thermal ALD of NiSi on Ni/Si-terminated NiSi(111) from NiCp2, then SiH2I2, doses: 10 Pa for 2 s then 100 Pa for 10 s, with 5 s purges by a mean-field microkinetic model on RPBE//rev-vdW-DF2 (worse than guessing on published processes) (remark: this model missed its lab check; the model has no sink for the precursor's carbon, so any that stays limits growth; some by-products' volatility is assumed; no growth of NiSi; that may be false, as this functional puts deposition too far uphill) => net Ni GPC at 300 °C 0.0057 atoms/nm², net Si GPC at 300 °C 0.0063 atoms/nm², net Ni GPC at 400 °C 0.00 atoms/nm², net Si GPC at 400 °C 0.043 atoms/nm²
the aqueous cleavage of the Si-P bond of Si(OH)3-PH2 (a cluster model of phosphorus-doped silicon) by OH⁻, 3 further explicit waters, etchant at 1 mol/L, associative path by PBE0-D3(BJ)/SMD//B3LYP-D4 (remark: this method missed its lab check; the change with temperature is unreliable) => lg(k/s⁻¹) per bond from Eyring theory at 80 °C and c(etchant) = 1 mol/L 3.9
bare zinc-blende ZnS(110), surface S atom (bonded to 3 Zn, and to Mo of the adsorbate; 0.2 Å below the adsorbate-free surface's top heavy atom) beside intact adsorbed MoO2Cl2, adsorbed at a surface density of 0.82 × 10¹⁴ per cm² by r²SCAN ΔSCF on r²SCAN+rVV10 geometries (remark: its lab check passed, but had no case like this) => S 2p3/2 core-level binding energy (CLBE, from the surface's pre-adsorption vacuum level, aligned to one measured peak) 167.53 eV, ΔEB(S 2p3/2) relative to the substrate line 0.45 eV, initial-state contribution to the S 2p3/2 core-level shift relative to the substrate peak 0.44 eV, relaxation contribution to the S 2p3/2 chemical shift with respect to the substrate peak 0.01 eV
NH2NH adsorbed on ethylbenzene-precovered Mo(321) (1.2 PhEt/nm²), 1.67 nm² cell, PhEt: ethylbenzene by optB88-vdW//rev-vdW-DF2 (remark: the same calculation in rev-vdW-DF2 missed its lab check on clean surfaces) => formation energy ΔEf with respect to gaseous NH3 and H2 -0.28 eV
an extra Ir atom in amorphous GeS2, mean over cells' lowest sites by r2SCAN meta-GGA (remark: not checked against measurements; a learned potential made the glass; the guest binds to a flaw of the glass in some cells) => (0/+) thermodynamic transition level above the valence band edge 0.33 eV, (-/0) thermodynamic transition level above the valence band edge 0.66 eV
CH3N(CH3)CH2CHN(CH3)CH3* → CH3N(CH3)CH2CH* + N(CH3)2* on Al-terminated NiAl(100) by optB88-vdW//rev-vdW-DF2 (remark: the same calculation in rev-vdW-DF2 missed its lab check) => Ea from the adsorbed reactant 0.72 eV
the gas-phase protolysis Nb(NH2)2Cl3 + NH3 → Nb(NH2)3Cl2 + HCl by ωB97M-V//ωB97X-D3(BJ) (remark: this method missed its lab check on transition metals' reaction enthalpies) => ΔH of reaction at 298 K 56.7 kJ/mol, Gibbs free energy change for the reaction at 100 °C and 1 bar 54.8 kJ/mol, Gibbs free energy change for the reaction at 200 °C and 1 bar 54.2 kJ/mol, Gibbs free energy change for the reaction at 300 °C and 1 bar 53.4 kJ/mol, Gibbs free energy change for the reaction at 400 °C and 1 bar 52.5 kJ/mol
alpha-quartz silicon dioxide, C-Mg pair (C(Si)–Mg(Si)), charge-state-specific ground-state geometry by r2SCAN meta-GGA (remark: depends on the cell's size; not checked against measurements) => relaxation volume of the defect with charge 0 -1.1 Å3, slope of the defect formation energy versus biaxial strain in the (001) plane (tensile positive) for charge state 0 -96 meV/%, lowest slope of formation energy vs. tensile strain among defect orientations, uniaxial stress along [100], charge 0 -44 meV/%, dE_f/dε for uniaxial stress ∥ [100] (ε > 0 in tension, q = 0, max. over orientations) -31 meV/%
Al(acac)(CH3)2 adsorbate on the (111) facet of copper, acac: acetylacetonate by detailed balance with unit sticking on r²SCAN+rVV10//rev-vdW-DF2 (remark: the same calculation in rev-vdW-DF2 missed its lab check on binding energies) => common logarithm of the desorption rate coefficient k_des in s⁻¹ at 200 °C 7.4, common logarithm of the desorption rate coefficient k_des in s⁻¹ at 300 °C 9.0, common logarithm of the desorption rate coefficient k_des in s⁻¹ at 400 °C 10.1
zinc-blende GeSi (F-43m), Cr on Ge's site, ordered model, charge -1, 3 unpaired electrons, no free-carrier scattering, 1e20 defects/cm³ by r²SCAN + T-matrix and Boltzmann transport (remark: this method missed its lab check on dopants that give free carriers; leaves out scattering by the defect's spin or reorientation; rough, as its electronic state depends on the k-points; the real, disordered material conducts heat much less well) => reduction in lattice thermal conductivity at room temperature 80 %, excess thermal resistivity at room temperature 31 m K/kW
cubic yttria, Hf substituting for Y (Hf(Y)), charge 0, spin 1/2, on the Y site with 6 O at a mean 2.28 Å, about C1 symmetry, nucleus: O with 4 Y at 2.21 to 2.29 Å, 4.47 Å from the atom with the most spin by DD-PBE0 on HSE06 geometries => isotropic part of the ¹⁷O hyperfine tensor -15.1 MHz, electron–nuclear dipolar coupling constant T for ¹⁷O (A∥ = A_iso + 2T) -3.65 MHz, integrated spin magnetization in the atom's Voronoi volume 0.067 electrons
fluorinated monoclinic HfO2(001) with 7.6 × 10¹⁴ bridging F atoms/cm², F atom (in C5HF6O2; bonded to C; F-C 1.32 Å; one of 2 alike) of reacted hexafluoroacetylacetone (enol) (split into C5HF6O2 (on Hf) and H (on O)), adsorbed at a surface density of 0.95 × 10¹⁴ per cm² by r²SCAN ΔSCF on r²SCAN+rVV10 geometries (remark: its lab check passed, but had no case like this; one of several forms of this termination; the surface is metastable, as it has a lower form; other products may be lower) => F 1s core-level binding energy (CLBE, from the surface's pre-adsorption vacuum level, aligned to one measured peak) 694.18 eV
θ-Al2O3 (C2/m), interstitial C, in the lowest form on its migration path by DFT (PBEsol) (remark: not checked against measurements) => Ω_rel for q = -2 with EF at the valence-band maximum 15.0 Å3, relaxation volume in charge state -2 with the Fermi level at the conduction band minimum 0.6 Å3
O-site F in amorphous In-Ga mixed oxide ([In]:[Ga] = 1:2), oxygen position formerly bound to one gallium (1.82 Å) and two indium atoms (2.10, 2.21 Å) by r2SCAN meta-GGA (remark: a learned potential made the glass; not checked against measurements; one site in one model) => Fermi level, counted upwards from the conduction band minimum, at which the ion takes two electrons and parts into a neutral O vacancy and a distant ion (charge +1) 0.60 eV
the aqueous cleavage of the Si-Ge bond of Si(OH)2F-GeH3 (a cluster model of SiGe) by OH⁻, 3 further explicit waters, etchant at 1 mol/L, associative path by ωB97M-V/SMD//B3LYP-D4 (remark: this method missed its lab check) => electronic energy of the post-reaction complex with respect to the separated reactants -181.8 kJ/mol
gaseous Cu(thd), name: (2,2,6,6-tetramethyl-3,5-heptanedionato)copper by G0W0@ωB97X-D3(BJ)//ωB97X-D3(BJ) (remark: not checked against measurements) => binding energy of occupied level 1 counted down from the HOMO, degenerate levels counted once 7.9 eV, binding energy of occupied level 2 counted down from the HOMO, degenerate levels counted once 8.3 eV, binding energy of occupied level 3 counted down from the HOMO, degenerate levels counted once 9.1 eV, binding energy of occupied level 4 counted down from the HOMO, degenerate levels counted once 9.3 eV, binding energy of occupied level 5 counted down from the HOMO, degenerate levels counted once 9.6 eV, binding energy of occupied level 6 counted down from the HOMO, degenerate levels counted once 10.4 eV
Si dangling bond (backed by two N and one O) with Al in place of the Si near the interface of SiO2 on Si3N4, a-Si3N4 side of interface 2, d = 0.7 Å by HISS (remark: one site in one model; one charge is only metastable; the glass itself may hold the carrier; the same calculation in HSE06 missed its lab check) => -1/-2 CTL referenced to the VBM of amorphous Si3N4 5.30 eV
O-site C with added F close to the a-SiO2/a-InGaZnO4 interface, a-InGaZnO4 side of interface 1, d = 4.0 Å by HISS (remark: one site in one model; one charge is only metastable; the glass itself may hold the carrier; includes a wider rearrangement of the stack; an unsure charge correction; the same calculation in HSE06 missed its lab check) => +5/+3 CTL referenced to the VBM of amorphous InGaZnO4 3.77 eV
F-precovered Ir(211) (14.6 F per nm²) with adsorbed OH, supercell area of 1.09 nm² by rev-vdW-DF2 (remark: the layer rearranges into a higher form than its reference, and a lower one may exist; the layer has a lower arrangement that the search missed) => shortest O–Ir bond length between adsorbate and surface 2.06 angstrom, O–H bond distance in the adsorbate 1.01 angstrom
monoclinic IGZO (P2/m), Ga-vacancy pair (Ga(Zn)–Va(Zn)), ordered cations, spin moment of 1 μB in the 0 charge state and 0 μB in the -1 charge state by HSE06 hybrid DFT (remark: one charge is never the lowest (negative U); the carrier changes its orbital on the way; from an extrapolated curve; such barriers missed their lab check, and real ones can be far lower) => classical hole trapping barrier from configuration-coordinate potential energy curves, defect charge -1 before capture 0.00 eV
bare RuO2(110), ordered monolayer of the carboxylic acid C19H38O2 (R-COOH → RCOO* + H*, R = octadecyl, H* on a surface anion), 3.4 molecules per nm², 2 per cell by optB88-vdW on rev-vdW-DF2 geometries (remark: this kind of calculation missed its lab check; r2SCAN+rVV10's magnetism here may be an artefact; such changes were mostly too negative; noisy by about 0.05 eV; without spin, though the layer may be magnetic) => coating-induced work function change -0.84 eV
amorphous multicomponent oxide with In, Ga and Zn cations in a mole ratio of 1:3:6, Zn atom (with a share of the trapped electrons; neighbours O at 1.98 and 2.07 Å; H at 1.69 Å; nearest metal Ga at 2.58 Å; 1.67 Å from the defect) at an O vacancy with one H 2.9 Å away (charge -1; as H on metal; the missing O was bonded to 1 Ga and 3 Zn; the metals nearest to the vacant site are Zn at 1.7 Å, Ga at 1.7 Å, Zn at 1.7 Å, Zn at 2.6 Å and Zn at 2.9 Å) by LAK ΔSCF on r²SCAN geometries (remark: not checked against measurements; a learned potential made the glass; metals trap two of the electrons, and in HSE06 such forms are almost never as stable as charge +1; without the cell's charged background, about 0.2 eV higher per unit of positive charge) => Zn 2p XPS binding energy shift vs. the mean over Zn atoms in the defect-free film 0.17 eV
cubic cadmium telluride (F-43m), stretched equally in all directions within (111), thickness unconstrained by r2SCAN meta-GGA => volume strain εV at 0.8% in-plane biaxial strain 0.9 %, volume strain εV at 2% in-plane biaxial strain 2.4 %, volume strain εV at 4% in-plane biaxial strain 4.8 %, volume strain εV at 6% in-plane biaxial strain 7.4 %, volume strain εV at 8% in-plane biaxial strain 10.0 %, volume strain εV at 10% in-plane biaxial strain 12.7 %
4H-silicon carbide, C-O pair (C(i)–O(i)), net spin moment: 1 μB for charge -1, 0 μB for charge -2 by HSE06 hybrid DFT (remark: such values missed their lab check) => ΔE_rel at q = -1, initial geometry q = -2 0.83 eV, dimensionless Huang–Rhys coupling constant S for the defect relaxing in charge state -1 from its charge -2 geometry 20, effective mode energy in charge state -1, one-dimensional -1/-2 configuration coordinate 38 meV, ΔE_rel at q = -2, initial geometry q = -1 0.55 eV, dimensionless Huang–Rhys coupling constant S for the defect relaxing in charge state -2 from its charge -1 geometry 9.2, effective mode energy in charge state -2, one-dimensional -1/-2 configuration coordinate 55 meV
amorphous In-Zn oxide (In:Zn = 1:5), Zn atom (bonded to 4 O; 3.78 Å from the defect) at an O vacancy holding two H (charge +2; as one H on metal and a hydroxyl; the missing O was bonded to 2 In and 2 Zn; nearest metals Zn at 1.9 Å, Zn at 1.9 Å, In at 2.6 Å, In at 2.9 Å and Zn at 3.3 Å) by r2SCAN meta-GGA (remark: not checked against measurements; a learned potential made the glass; without the cell's charged background, about 0.2 eV higher per unit of positive charge; with the core hole its sign may differ) => Zn 1s binding energy shift in the initial-state approximation, relative to the Zn mean in the pristine film -0.05 eV, Zn 1s binding energy shift in the initial-state approximation, relative to the same atom without the defect -0.11 eV
[Bi(C3H4N2)(H2O)7]^3+ + C3H4N2 <=> [Bi(C3H4N2)2(H2O)6]^3+ + H2O (aqueous), ligand, in any protonation state: pyrazole by ωB97M-V/SMD//B3LYP-D4 with 12 explicit outer waters (remark: this method missed its lab check; the method's mean absolute error on like measurements is 2.5 log units) => log₁₀ K_bind (25 °C) 1.5, standard reaction Gibbs energy at 25 °C -8.8 kJ/mol
bare, unpassivated (100) TiN, C atom (in C3H8N; bonded to 3 H and C) of the adsorbed product of the step Zr(NEtMe)4 → Zr(NEtMe)3* + NEtMe*, adsorbed at a surface density of 0.86 × 10¹⁴ per cm² by r²SCAN on r²SCAN+rVV10 geometries (remark: the product may have lower forms; the hole is probably overscreened in this small cell) => q_Bader(C) with the core hole (hole charge included) -1.10 e, Bader electron gain ΔN of the adsorbate in response to core ionization (overestimates the transferred charge) 0.68
H-terminated Si(100)-(2×1) with one H per dimer atom, reaction Si-H* + V(NMe2)4 → Si-V(NMe2)3* + HNMe2 (ligand exchange on a hydrogen-ended surface), 1.18 nm² supercell by rev-vdW-DF2//r²SCAN+rVV10 (remark: not checked against measurements) => adsorption energy prior to reaction, negative for binding -0.61 eV, energy change on going from the separated reactants to the separated products -0.18 eV, energy of reaction from isolated reactants to adsorbed products, before any product desorbs -0.10 eV, desorption energy of the gaseous product -0.08 eV
gaseous germanium dichloride (GeCl2), Cl atom (bonded to Ge; one of 2 alike), isolated, in vacuum by all-electron r²SCAN ΔSCF on r²SCAN+rVV10 geometries => Cl 2p3/2 BE shift (reference: Cl attached to H in HCl vapor) -1.71 eV
amorphous In-Ga oxide (In:Ga = 1:1), O atom (bonded to 2 In and 1 Ga; 2.86 Å from the defect) at an O vacancy (charge 0; the missing O was bonded to 2 In and 2 Ga; nearest metals Ga at 1.3 Å, In at 1.9 Å, In at 2.2 Å, Ga at 2.6 Å and Ga at 3.6 Å) by LAK on r²SCAN geometries (remark: such values missed their lab check; a learned potential made the glass; the sign means little, as η is near 1) => ¹⁷O NMR quadrupolar coupling parameter C_Q -3.52 MHz
[Ce(C2H7O7P2)(H2O)6]²⁺ complex in water, square antiprismatic, doublet, ligand bound by 2 phosphoryl O, protonated at alcohol O and phosphoryl O ×3; ligand, in any protonation state: 1-hydroxyethane-1,1-diphosphonate by B3LYP-D4/C-PCM with no outer waters => max. harmonic vib. freq. 3838 cm-1
orthorhombic NiAl3 (Pnma), C-vacancy pair (C(i)–Va(Ni)) by RPBE (remark: not checked against measurements; a host atom left its site as it relaxed) => formation energy relative to the most stable C site in the extreme Al-rich limit, where a native defect has zero formation energy 0.00 eV, formation energy relative to the most stable C site in the extreme Ni-rich limit, where a native defect has zero formation energy 1.27 eV, formation energy relative to the most stable C site, at the midpoint of the chemical potential range 0.42 eV